DFT results

a-SiO2 with an OH site density of 4.1 sites/nm², tetrakis(dimethylamido)molybdenum adsorbed on a full inhibitor layer of acetic acid (bound by AcOH + OH* → C2H3O2* + H2O; 3.4 per nm²), less one molecule per cell,, 1.45 nm² of surface per supercell | transition-state theory on optB88-vdW//r²SCAN+rVV10 (remark: not checked against measurements; one patch of a glass that a learned potential made; the slab has a lower form; with estimated vibrations) | log10 of the molecular desorption rate constant in s⁻¹ at 150 °C: 11.6
Al2Ti in No. 65, point defect V_Al, 2-fold site of point symmetry mmm, lowest such form found, a axis shorter than b axis | RPBE + dilute-defect thermodynamics (remark: the same calculation in r2SCAN missed its lab check on diffusion in compounds) | E_f^eff (300 °C, stoichiometric): 1.58 eV | effective defect formation energy E_f,eff from the local Arrhenius slope of concentration at 300 °C, off-stoichiometric with 0.2 at.% excess Al: 1.94 eV | effective defect formation energy E_f,eff from the local Arrhenius slope of concentration at 300 °C, off-stoichiometric with 0.2 at.% excess Ti: 1.23 eV
Ti in place of one Mo atom 4.4 Å below the Mo(110) surface | rev-vdW-DF2 | vertical position of Ti above the clean surface's outermost atoms: -4.38 Å | Ti off-centering distance: 0.01 Å | nearest Ti–Mo separation: 2.73 Å | Bader charge on Ti: 1.05 e | maximum atomic displacement d_max in the host: 0.02 Å
oxygen vacancy after addition of 2 H in the near-interface region of Al2O3 (amorphous) on In2O3(001) (bixbyite), 5.2 Å from interface 1 on the amorphous Al2O3 side | TASK (remark: one site in one model; one charge is only metastable; the same calculation in HSE06 missed its lab check) | +2/0 transition level above the VBM of bixbyite In2O3: 3.13 eV
rutile TiO2 with 1 Zn_Ti and 1 V_O per 16-f.u. cell, most stable arrangement identified, unstressed, Cm (No. 8), ideal rutile frame with a ≤ b, mechanically clamped monodomain at 0 K | r²SCAN+rVV10 with PBEsol's Born charges and ε∞ (remark: this method missed its lab check; the cell is polar, so this may be a frozen ferroelectric's response; undoped rutile TiO2 comes out much too soft) | average static dielectric constant: 254 | zero-frequency relative permittivity along a: 206 | static εr along b: 206 | static dielectric tensor component εcc: 350
amorphous indium gallium zinc oxide with an atomic ratio of In:Ga:Zn = 4:1:1, O atom (bonded to 4 In at 2.06 to 2.24 Å), defect-free, melt-quenched sample 1 | r²SCAN with semicore states (remark: such values missed their lab check; a learned potential made the glass) | ¹⁷O NMR quadrupolar coupling parameter C_Q: 2.05 MHz
aqueous cleavage of the Si-C bond of Si(OH)3-CH=CH2 (a cluster model of a low-k film, as made or after a plasma) by F⁻, 3 added explicit waters, c(etchant) = 1 mol/L, along the associative path | DLPNO-CCSD(T)/CBS//B3LYP-D4 plus ωB97M-V/SMD solvation (remark: this method missed its lab check) | maximum Gibbs energy rise from the reactants or any minimum to a later transition state at 25 °C: 145.4 kJ/mol | log₁₀(k_TST/s⁻¹) per bond (25 °C, [etchant] = 1 M): -12.7
amorphous HfO2 (6.7 F nm⁻²), reaction Hf* + 4 F* + TMEDA(g) → Hf vacancy + HfF4(TMEDA)(g) (TMEDA = tetramethylethylenediamine) at a top Hf atom (originally bonded to 5 F and 1 O), periodic surface cell, 1.19 nm² in area | r²SCAN+rVV10 (remark: not checked against measurements; one patch of a glass that a learned potential made; the surface is metastable, as it has a lower form) | total reaction energy per atom removed: 2.15 eV
amorphous InGaZnO4 of low density (5.24 g/cm³), O atom (bonded to 3 In and 1 Ga; 3.43 Å from the defect) at interstitial H (charge -1; as a hydroxyl; nearest metals In at 2.5 Å, In at 2.7 Å, Zn at 2.8 Å, In at 2.8 Å and In at 3.1 Å) | r²SCAN (remark: not checked against measurements; a learned potential made the glass; metals trap two of the electrons, and in HSE06 such forms are almost never as stable as charge +1; includes a lasting rearrangement of the glass; without the cell's charged background, about 0.2 eV higher per unit of positive charge; with the core hole its sign may differ) | O 1s BE shift (initial state only) vs. mean O BE of the defect-free film: 0.45 eV | initial-state oxygen 1s core-electron binding energy minus that of the same atom without the defect: 0.10 eV
amorphous Ga-Zn oxide (Ga:Zn = 1:1), Zn atom (bonded to 4 O; 3.55 Å from the defect) at an O vacancy holding one H (charge +1; as H on metal; the missing O was bonded to 2 Ga and 2 Zn; nearest metals Ga at 1.8 Å, Zn at 2.0 Å, Ga at 2.5 Å, Zn at 2.7 Å and Zn at 2.9 Å) | r²SCAN (remark: not checked against measurements; a learned potential made the glass; without the cell's charged background, about 0.2 eV higher per unit of positive charge; with the core hole its sign may differ) | Zn 1s BE shift (initial state only) vs. mean Zn BE of the defect-free film: 0.10 eV | initial-state zinc 1s core-electron binding energy minus that of the same atom without the defect: 0.04 eV
(0001)-oriented graphite, one impact of a neutral 30 eV Ar atom, perpendicular impact on a slab at 0 K, lateral offsets of 0.70 and 0.72 Å from two uppermost C atoms, depth positive below the highest host atom and negative above | r²SCAN molecular dynamics (remark: one trajectory, not a mean) | depth of the projectile at t = 71 fs: -1.32 Å | depth of the projectile at t = 96.4 fs: -1.97 Å | depth of the projectile at t = 118 fs: -2.58 Å | depth of the projectile at t = 137.3 fs: -3.18 Å | depth of the projectile at t = 156.9 fs: -3.81 Å
aqueous cleavage of the Si-O bond of Si(CH2NH2)(OH)2-OSiH3 (a cluster model of a low-k film or a silane's monolayer) by acid hydrolysis with H3O⁺, 3 added explicit waters, c(etchant) = 1 mol/L, along the associative path | PBE0-D3(BJ)/SMD//B3LYP-D4 (remark: this method missed its lab check) | Gibbs free energy of the reactant complex relative to the separated reactants at 25 °C: -65.1 kJ/mol | Gibbs free energy change for forming the intermediate adduct from the separated reactants at 25 °C: 3.9 kJ/mol | G(product complex) − G(separated reactants) at 25 °C: -52.0 kJ/mol
Cl-substituted hydroxylated hexagonal La2O3(0001) (rearranged OH termination, 7.5 OH replaced per nm²), reaction OH(surface) + HCl(g) → Cl(surface) + H2O(g), periodic surface cell, 1.20 nm² in area | RPBE//r²SCAN+rVV10 (remark: not checked against measurements; a rebuilt layer, which a real surface needn't reach) | mean reaction energy between zero coverage and this coverage: -0.62 eV | average reaction energy from 5.0 per nm² to this coverage: -0.21 eV
Si(100)-(2×1), with one Br on each dimer atom, one impact of a neutral 35 eV Ar atom, incident along the normal, aimed at a point 0.1 Å from the highest Si atom, on a line that passes 0.77 Å from Br 2.1 Å above the top and 0.10 Å from Si at the top, slab at 0 K, depths below the host's highest atom, negative above it | r²SCAN molecular dynamics (remark: one trajectory, not a mean) | projectile kinetic energy Ek at time 1 fs: 35.02 eV | projectile kinetic energy Ek at time 6 fs: 34.97 eV | projectile kinetic energy Ek at time 11 fs: 34.28 eV | projectile kinetic energy Ek at time 16.2 fs: 29.75 eV | projectile kinetic energy Ek at time 22.2 fs: 13.74 eV | projectile kinetic energy Ek at time 23.8 fs: 10.49 eV
gas-phase ligand-exchange intermediate (reactants Hf(CH3O)4 + Al(CH3)3, products Hf(CH3O)3(CH3) + Al(CH3O)(CH3)2), S = 0, new bonds formed and old bonds not yet broken | ωB97X-D3(BJ) | entropy minus the summed entropies of the isolated reactants, all at 1 bar and 298 K: -187.3 J/(mol K) | q_Hirshfeld (first reactant fragment): 0.12 e
H interstitial near the amorphous HfO2/amorphous In3GaZn2O8 interface, on the a-In3GaZn2O8 side, 3.0 Å from interface 1, bonds: 1 O at charge +1, 1 Hf and 1 Zn at charge -1 | r²SCAN (remark: one site in one model; a metastable level in HSE06; the glass itself may hold the carrier; its depth differs with its charge; the same calculation in HSE06 missed its lab check) | defect level (0/-1) above EV of a-In3GaZn2O8: 0.31 eV